DFT results

anatase TiO<sub>2</sub> in I4<sub>1</sub>/amd, Cu atom occupying a Ti lattice site (Cu<sub>Ti</sub>), charge 0, spin 3/2, about C2v symmetry, nucleus: Ti with 6 O at 1.88 to 1.98 Å, 3.75 Å from the atom with the most spin, mean of 2 alike by r2SCAN on HSE06 geometries (remark: a lower, rearranged state exists) → Voronoi spin population of the atom 0.018 electrons
a-Al<sub>2</sub>O<sub>3</sub> on a-InGaZnO<sub>4</sub>, O atom (bonded to 1 H at 0.97 Å, 1 Al at 1.94 Å, 1 Cu at 2.09 Å and 1 Ga at 2.10 Å; bonded to the added H and Cu; 0.7 Å into the amorphous InGaZnO4 from the interface) at Cu on Ga's site with added H (charge 0; spin moment 1 μB; 1.6 Å into the amorphous InGaZnO4 from the interface) in a stack by PBEsol ΔSCF on HSE06 geometries (remark: atoms' shifts narrowly missed their lab check; one small model of the interface; the mean of any spin-split line) → core-level shift (CLS) of O 1s from its mean binding energy inside the pristine (defect-free) amorphous InGaZnO<sub>4</sub> 1.21 eV
GaN (wurtzite), Lu content 33.3% of cation sites, (0001) film at +1% biaxial strain, one quasi-random Ga32Lu16N48 cell by HSE06 on r2SCAN+rVV10 geometries (remark: this method missed its lab check) → computed energy band gap (counting any defect levels) 3.07 eV
aqueous Si-O scission with HF as the etching species (Si(OSiH<sub>3</sub>)(OH)<sub>2</sub>-OSiH<sub>3</sub> cluster for SiO<sub>2</sub>), 3 further explicit waters, etchant at 1 mol/L, associative path by LC-ωPBE-D3(BJ)/SMD//B3LYP-D4 (remark: this method missed its lab check) → activation free energy at 25 °C (largest rise from the reactants or any earlier minimum) 57.2 kJ/mol, log10 k (Eyring, per bond, k in s⁻¹, 25 °C, 1 M etchant) 2.8
amorphous In-Ga-Zn oxide (In:Ga:Zn = 1:1:4), O atom (bonded to 1 In and 3 Zn; 3.97 Å from the defect) at an O vacancy holding one H (charge -1; as H on metal; the missing O was bonded to 1 In and 3 Zn; nearest metals Zn at 1.6 Å, Zn at 1.8 Å, In at 2.0 Å, Zn at 2.1 Å and Zn at 3.5 Å) by r2SCAN (remark: such values missed their lab check; a learned potential made the glass; it may ionize in a larger cell; metals trap two of the electrons, and in HSE06 such forms are almost never as stable as charge +1) → ¹⁷O C_Q -3.74 MHz, asymmetry parameter η of the electric field gradient tensor 0.49
4H-SiC in P6<sub>3</sub>mc, Nb atom occupying a C lattice site (Nb<sub>C</sub>), 4H polytype, quasi-cubic (k) C site, charge +1, Nb relaxed off the site, no free-carrier scattering, 1e20 defects/cm³, 300 K, relaxation-time approximation by PBEsol (partly with r2SCAN force constants) + T-matrix and Boltzmann transport (remark: the same calculation in r2SCAN missed its lab check on dopants that give free carriers; the defect's scattering is probably a little low; from a small supercell, whose images affect the defect strongly) → cut-off frequency below which phonon modes account for 50% of the lattice heat conduction 2.0 THz, mean free path below which phonons carry 50% of the heat 2100 nm
hydrolytic Si–N scission mediated by aqueous H<sub>2</sub>SO<sub>4</sub> in a Si(NH<sub>2</sub>)<sub>3</sub>-N(SiH<sub>3</sub>)<sub>2</sub> cluster representing silicon nitride, 3 further explicit waters, etchant at 1 mol/L, its parts already together, associative path by LC-ωPBE-D3(BJ)/SMD//B3LYP-D4 (remark: this method missed its lab check) → Gibbs free energy of association of the separated reactants into the reactant complex at 25 °C -27.6 kJ/mol, relative Gibbs energy of TS1 (Si-O formation, 25 °C, separated reactants taken as zero) -21.7 kJ/mol, Gibbs free energy at 25 °C of adduct intermediate Int1 referenced to the infinitely separated reactants -48.6 kJ/mol, G(INT2, adduct) − G(separated reactants) at 25 °C -96.1 kJ/mol, Gibbs free energy of TS3 (H transfer) relative to the separated reactants at 25 °C -52.5 kJ/mol, Gibbs energy ΔG at 25 °C of the third intermediate (an adduct) referenced to infinitely separated reactants -52.1 kJ/mol
gas-phase dissociative ionization e⁻ + InMe(SiMe3) → In(SiMe3)⁺ + CH3 + 2 e⁻ by ωB97M-V//ωB97X-D3(BJ) (remark: not checked against measurements) → E<sub>th</sub> (thermochemical, 0 K) 7.79 eV
reaction [Ga(H<sub>2</sub>PO<sub>4</sub>)(H<sub>2</sub>O)<sub>5</sub>]²⁺ + H<sub>2</sub>PO<sub>4</sub>⁻ ⇌ [Ga(H<sub>2</sub>PO<sub>4</sub>)<sub>2</sub>(H<sub>2</sub>O)<sub>4</sub>]⁺ + H<sub>2</sub>O in aqueous solution, ligand, in any protonation state: phosphate by PBE0-D3(BJ)/SMD//B3LYP-D4 with no outer waters (remark: the same calculation in ωB97M-V/SMD missed its lab check; the method's mean absolute error on like measurements is 8.8 log units) → log stability constant (log₁₀ K) at 25 °C 10.8
amorphous InGaZnO_x (In/Ga/Zn molar ratio 2/1/1), O atom (bonded to 3 In and 1 Zn; 2.82 Å from the defect) at an O vacancy holding two H (charge 0; as two H on metals; the missing O was bonded to 1 In, 1 Ga and 2 Zn; nearest metals In at 1.9 Å, Ga at 2.0 Å, Zn at 2.1 Å, Zn at 2.2 Å and Zn at 3.6 Å) by r2SCAN (remark: not checked against measurements; a learned potential made the glass; with the core hole its sign may differ) → ΔE<sub>B</sub>(O 1s, initial state) with respect to the pristine-film O average -0.04 eV, O 1s binding energy shift without final-state effects, relative to the same atom in the absence of the defect -0.12 eV
amorphous InGaZnO_x (In/Ga/Zn molar ratio 5/1/3), O atom (neighbours Ga at 1.87 Å (which has 5 O), In at 2.06 Å (5 O), In at 2.12 Å (5 O); 2.68 Å from the defect) at an O vacancy holding two H (charge 0; as two H on metals; the missing O was bonded to 3 In and 1 Zn; nearest metals In at 1.9 Å, In at 2.5 Å, In at 2.5 Å, Zn at 2.6 Å and In at 3.6 Å) by LAK ΔSCF on r2SCAN geometries (remark: not checked against measurements; a learned potential made the glass) → ΔBE(O 1s) relative to the O mean in the defect-free film -0.96 eV
the gas-phase dissociation SiHEt3 → SiHEt2 + C2H5 by CCSD(T)//ωB97X-D3(BJ) (remark: not checked against measurements) → 0 K bond dissociation energy 3.72 eV
C substituting for Si close to the interface of SiO<sub>2</sub> with the polar 4H-SiC surfaces, 5.8 Å into the 4H-SiC from interface 1, the Si face, (0001), of 4H-SiC against SiO2, at a site bonded to 4 C by HSE06 (remark: one site in one model; one charge is only metastable; this method missed its lab check) → E<sub>t</sub> − E<sub>v</sub> (+1/0), 4H-SiC -0.19 eV, +1/0 transition level below the CBM of 4H-SiC 3.33 eV, (+1/0) charge transition level above the a-SiO<sub>2</sub> VBM 1.90 eV, (+1/0) charge transition level below the CBM of amorphous SiO<sub>2</sub> 5.58 eV
interstitial H in amorphous InGaZnO4, charge -1, with H bonded to Zn at 1.62 Å, Ga at 1.68 Å, and 2.46 Å from the nearest O by r2SCAN (remark: a learned potential made the glass; this method's wavenumbers just missed their lab check) → highest harmonic vibrational frequency of H 1840 1/cm, net charge on H by Bader partitioning -0.44 e
Si, C-N pair (C<sub>Si</sub>–N<sub>i</sub>), charge 0, spin 1/2, about C1 symmetry, nucleus: Si with 4 Si at 2.35 to 2.37 Å, 5.09 Å from the atom with the most spin by PBEsol on HSE06 geometries (remark: the isotropic part lacks core polarization) → ²⁹Si isotropic hyperfine coupling constant -36.6 MHz, anisotropic ²⁹Si hyperfine constant b (A∥ = a + 2b) -1.55 MHz
the reaction Nb(CH3O)* + H* → Nb* + CH3OH* on Si-terminated NbSi2(10-12) by harmonic transition-state theory on optB88-vdW//rev-vdW-DF2 (remark: the same calculation in rev-vdW-DF2 missed its lab check on barriers; a much lower path may exist) → common logarithm of the rate constant of the forward reaction in s⁻¹ per site, at 200 °C and unit coverages -13.4, common logarithm of the rate constant of the forward reaction in s⁻¹ per site, at 300 °C and unit coverages -8.9, common logarithm of the rate constant of the forward reaction in s⁻¹ per site, at 400 °C and unit coverages -5.8
SiMeCl3 adsorbed on bare NiSi(010), in the setting Pnma, whose b is the shortest axis, coverage 0.89 per nm², intact by r2SCAN+rVV10 (remark: the thin slab distorts; the surface is metastable, as it has a lower form; at best metastable, as a reacted form is lower in r2SCAN+rVV10) → surface deformation energy 0.31 eV, deformation energy of the adsorbate 4.18 eV, adsorbate-surface interaction energy relative to the deformed fragments -5.87 eV, nonlocal dispersion contribution to the adsorption energy -0.57 eV
the reaction cyclo[CCCHCHCH]* → CHCHCHCC* on Al-terminated RuAl(100) precovered with 5.6 Cl per nm², 1.07 nm² cell by r2SCAN+rVV10//rev-vdW-DF2 (remark: the same calculation in rev-vdW-DF2 missed its lab check on clean surfaces' barriers; the search may have missed a lower arrangement of the layer) → coverage-induced shift of the transition-state energy from its clean-surface value, both relative to the gas phase 0.35 eV
gas-phase reaction MoBr → Mo + Br by r2SCAN-D4//PBE0-D3(BJ) → bond-breaking enthalpy at 298 K 311.3 kJ/mol
dissociative electron attachment to gas-phase TiHF<sub>2</sub> yielding TiHF⁻ + F by B2GP-PLYP-D3(BJ)//ωB97X-D3(BJ) (remark: not checked against measurements; a ground state's spin is unsure) → E<sub>th</sub> (thermochemical, 0 K) 5.82 eV
β-Si<sub>3</sub>N<sub>4</sub>, vacancy-O pair (V<sub>Si</sub>–O<sub>i</sub>), charge -3, spin 1/2, about Cs symmetry, nucleus: N with 2 Si at 1.61 to 1.62 Å, 3.65 Å from the atom with the most spin by PBEsol on HSE06 geometries → isotropic hyperfine parameter A<sub>iso</sub> of ¹⁴N 11.9 MHz, ¹⁴N anisotropic hyperfine constant b (A∥ = a + 2b) 2.34 MHz, ¹⁴N NQCC 0.93 MHz, Voronoi spin population of the atom 0.051 electrons
aqueous equilibrium [Sc(H2O)7]³⁺ ⇌ [Sc(OH)(H2O)5]²⁺ + H2O + H⁺ by PBE0-D3(BJ)/SMD//B3LYP-D4 with 12 explicit outer waters (remark: the same calculation in ωB97M-V/SMD missed its lab check; the method's mean absolute error on like measurements is 2.2 log units) → pKa (25 °C) -0.9
excess fluorine atom in a-Ta<sub>36</sub>Si<sub>14</sub>N<sub>50</sub>, mean over cells, at the highest saddle of the easiest endless path by r2SCAN (remark: a learned potential made the glass) → distance from F to the nearest host atom 1.99 Å, coordination number of F 4.3
clean surface of amorphous HfO<sub>2</sub>, ligand transfer O* + Hacac → O-H* + acac*, which hands acac to a top Hf atom (originally bonded to 5 O), 1.19 nm² cell by ωB97M-V//r2SCAN+rVV10 (remark: not checked against measurements; one patch of a glass that a learned potential made) → initial-state adsorption energy E<sub>ads</sub> (negative values indicate binding) -2.01 eV, reaction energy relative to the separated reactants -3.31 eV
amorphous Al2O3 with 7.2 OH per nm², reaction Mo(MeCp)(CO)2(NO) → Mo(MeCp)(CO)(NO)* + CO (Mo(MeCp)(CO)2(NO) = dicarbonyl(methylcyclopentadienyl)(nitrosyl)molybdenum) at a full inhibitor layer of acetylacetone (enol) (bound by Hacac + OH* → C5H7O2* + H2O; 3.6 per nm²), 1.11 nm² cell by r2SCAN+rVV10 (remark: not checked against measurements; a surface atom is drawn up, over an unknown barrier; an unconfirmed saddle; one patch of a glass that a learned potential made; the slab has a lower form) → ΔE‡ relative to the separated reactants 1.90 eV, reaction barrier from the adsorbed state 2.54 eV, ΔE<sub>TS</sub>, inhibited minus uninhibited surface, each at its best site 1.80 eV
loss of one H atom from adsorbed CH<sub>3</sub>NC to the surface, forming CH<sub>2</sub>NC* and H*, on Si-terminated Mo<sub>5</sub>Si<sub>3</sub>(110) by rev-vdW-DF2 → C-H bond length in the transition state (breaking bond) 1.66 Å, magnitude of the imaginary vibrational wavenumber at the saddle point, slab kept rigid 755 1/cm, transition-state net Bader charge of the adsorbate -0.85 e, ZPE correction to E<sub>a</sub>,fwd -0.18 eV
amorphous SiO<sub>2</sub> with 4.1×10¹⁴ OH/cm², MoOF4 adsorbed, 1.45 nm² cell by optB88-vdW//r2SCAN+rVV10 (remark: not checked against measurements; one patch of a glass that a learned potential made; the slab has a lower form) → molecular adsorption energy, E(surface + molecule) − E(surface) − E(molecule) -0.98 eV
one Li atom on free-standing monolayer 1H-WS2 with a vacancy of one W and three of its S neighbours (cut from the upper face) by HSE06+rVV10 on r2SCAN+rVV10 geometries (remark: the same calculation in r2SCAN+rVV10 missed its lab check) → −ΔE<sub>ads</sub> at the most stable site, relative to the free atom 2.75 eV, ΔE<sub>TS</sub> for atom permeation, referenced to the gas-phase atom -2.41 eV, energy of the lowest-energy site referenced to the adatom on the pristine sheet -1.32 eV, energy at the through-sheet saddle point with respect to an adatom on the defect-free sheet -0.98 eV
bare Co(0001) substrate, ordered monolayer of the alkyne C14H26 (R-C≡CH → RCC* + ½ H2, R = dodecyl), 3.81 molecules per nm², 1 per cell by rev-vdW-DF2 (remark: not checked against measurements; uncertain by about 0.2 μB) → adsorbate-induced shift in the spin moment of the FM slab -1.6 μB per molecule
amorphous Ga-Zn oxide (Ga:Zn = 1:5), O atom (neighbours Ga at 1.87 Å (which has 4 O), Zn at 1.91 Å (3 O), Zn at 2.07 Å (4 O), Zn at 2.10 Å (4 O); 2.84 Å from the defect) at an O vacancy (charge +2; the missing O was bonded to 4 Zn; nearest metals Zn at 1.9 Å, Zn at 2.4 Å, Zn at 2.7 Å, Zn at 2.8 Å and Ga at 3.1 Å) by r2SCAN (remark: such values missed their lab check; a learned potential made the glass; includes a lasting rearrangement of the glass) → ¹⁷O C_Q 2.60 MHz, asymmetry parameter η of the electric field gradient tensor 0.20
gas-phase dissociative ionization e⁻ + SiH3(OtBu) → SiH2(OtBu) + H⁺ + 2 e⁻ by B2GP-PLYP-D3(BJ)//ωB97X-D3(BJ) (remark: not checked against measurements) → E<sub>th</sub> (thermochemical, 0 K) 17.40 eV
a-InZnO (In:Zn = 5:1), O vacancy (charge +1; the missing O was bonded to 2 In and 1 Zn; nearest metals In at 1.6 Å, Zn at 2.1 Å, In at 2.5 Å, In at 2.6 Å and Zn at 2.7 Å) by LAK on r2SCAN geometries (remark: not checked against measurements; a learned potential made the glass; it may ionize in a larger cell; this form is never the stable one in HSE06) → RMS field spread σ<sub>B</sub> of the whole In, Ga and H EPR hyperfine pattern about its center of gravity 194.2 mT, rms width of the whole ESR spectrum from In, Ga and H hyperfine coupling with the dominant nucleus omitted 34.6 mT, spin-density participation ratio normalised to a cell of about 170 atoms 0.069